DFT results

TiSi2 (Cmcm, #63), substitutional Al impurity at the Si site, Si site, Wyckoff 4c, nearest neighbor Si, dNN = 2.51 Å / RPBE (remark: not checked against measurements) / formation energy relative to the most stable Al site in the extreme Ti-rich limit, where a native defect has zero formation energy: 0.00 eV / formation energy relative to the most stable Al site in the extreme Si-rich limit, where a native defect has zero formation energy: 0.00 eV / formation energy relative to the most stable Al site, at the midpoint of the chemical potential range: 0.00 eV
TiSi (Pnma, #62), substitutional Al impurity at the Si site / PBEsol (remark: not checked against measurements) / formation energy relative to the most stable Al site in the extreme Ti-rich limit, where a native defect has zero formation energy: 0.00 eV / formation energy relative to the most stable Al site in the extreme Si-rich limit, where a native defect has zero formation energy: 2.11 eV / formation energy relative to the most stable Al site, at the midpoint of the chemical potential range: 0.00 eV
NiSi (Pnma, #62), substitutional Al impurity at the Ni site / PBEsol (remark: not checked against measurements) / formation energy relative to the most stable Al site in the extreme Ni-rich limit, where a native defect has zero formation energy: 3.67 eV / formation energy relative to the most stable Al site in the extreme Si-rich limit, where a native defect has zero formation energy: 0.00 eV / formation energy relative to the most stable Al site, at the midpoint of the chemical potential range: 1.61 eV
CoSi2 (Fm-3m), Al on Si's site / RPBE (remark: not checked against measurements) / formation energy relative to the most stable Al site in the extreme Co-rich limit, where a native defect has zero formation energy: 0.00 eV / formation energy relative to the most stable Al site in the extreme Si-rich limit, where a native defect has zero formation energy: 0.00 eV / formation energy relative to the most stable Al site, at the midpoint of the chemical potential range: 0.00 eV